First-principles data

At the PBEsol+DMFT level, Cr3Si-type Mo₃Pt shows a largest persistent d-electron local moment in the paramagnet of 0.122 μB and a maximum instantaneous local moment of a d shell of 1.779 μB. At the PBEsol+DMFT level, BaMnCoP₂ (I4̄m2) shows a largest persistent d-electron local moment in the paramagnet of 0.516 μB, a maximum instantaneous local moment of a d shell of 2.019 μB and an effective mass enhancement of 1.447. According to PBEsol+DMFT, Co₃Pd (P6̄m2) has a largest persistent d-electron local moment in the paramagnet of 1.165 μB, a maximum instantaneous local moment of a d shell of 1.740 μB and an effective mass enhancement of 2.909. At the PBEsol+DMFT level, the (100) surface plane of Z-phase TaCrN (thickness t = 4.5 Å) shows a largest persistent d-electron local moment in the paramagnet of 2.259 μB and a maximum instantaneous local moment of a d shell of 2.956 μB.